Simulation summary

Calculations on an O atom (bonded to 2 In and 1 Zn at 1.89 to 2.06 Å) (the lower in coupling of 2 such) in a-InGaZnO$_4$ cooled at a rate of 3 × 10¹² K/s (quenched sample no. 3, free of defects) with r2SCAN with semicore states (remark: such values missed their lab check; a learned potential made the glass) yield a ¹⁷O quadrupole coupling constant (C_Q) of 4.52 MHz.

With r2SCAN-D4/SMD//B3LYP-D4 with no outer waters, we obtain for the aqueous conversion of [Al(C6H13NO4)(OH)(H2O)4]²⁺ (octahedral, singlet, ligand bound by 1 carboxyl O, protonated at alcohol O ×2 and amine N) to [Al(C6H12NO4)(H2O)2]²⁺ (octahedral, singlet, ligand bound by 2 alcohol OH, 1 amine N and 1 carboxyl O, protonated at coordinated alcohol O ×2) (balanced by liquid water; ligand, in any protonation state: bicinate) (remark: not checked against measurements) a standard-state Gibbs free energy change (25 °C) of 1.6 kJ/mol.

Calculations on the gas-phase dissociative electron attachment e⁻ + SiHI2 → SiI2⁻ + H with r2SCAN-D4//ωB97X-D3(BJ) (remark: not checked against measurements) yield an E$_{th}$ (thermochemical, 0 K) of 0.37 eV.

Calculations on a C atom (in C7H11NZr; bonded to H, 2 C and Zr; one of 5 alike) of the adsorbed product of the step O-H* + O-Zr(C5H5)(NMe2)2* → (O)2Zr(C5H5)(NMe2)* + HNMe2 (earlier: ZrCp(NMe2)3 binds at O-H and loses NMe2 as HNMe2) on a-SiO$_2$ with OH coverage of 4.1 nm⁻² (at a coverage of 0.69/nm²) with r2SCAN ΔSCF on r2SCAN+rVV10 geometries (remark: not checked against measurements; one small patch, and a learned potential made the glass; the surface is metastable, as it has a lower form; the product may have lower forms) yield a core-level C 1s binding-energy shift (relative to C bonded to H, 2 C and Zr in gaseous ZrCp(NMe2)3) of 0.82 eV, an initial-state part of the C 1s shift (relative to C bonded to H, 2 C and Zr in gaseous ZrCp(NMe2)3) of 1.26 eV and a final-state (screening) part of the C 1s shift (relative to C bonded to H, 2 C and Zr in gaseous ZrCp(NMe2)3) of -0.44 eV.